Simulation summary

- HCOOH* decomposition to HCOO* + H* over Ru(10$\bar{1}$5) in the presence of coadsorbed ethylcyclopentadienyl (EtCp) at 1.8 nm⁻², periodic surface cell of 1.69 square nanometres: harmonic transition-state theory on rev-vdW-DF2 (remark: this method missed its lab check on clean surfaces' barriers; an adsorbed state may be short-lived) log₁₀ of the forward rate constant k$_f$ (s⁻¹) at 200 °C 10.0, log₁₀ of the forward rate constant k$_f$ (s⁻¹) at 300 °C 10.7, log₁₀ of the forward rate constant k$_f$ (s⁻¹) at 400 °C 11.1